When a defect pair of a hydrogen interstitial defect and a hydrogen interstitial defect in zinc-blende GaSb (defect charge 0, near-Cs geometry, strictly C1) is calculated with RPBE at r2SCAN's lattice, the hydrogen–hydrogen bond distance in the defect centre (cell of 64 sites, Brillouin zone sampled at one point) is 0.759 Å.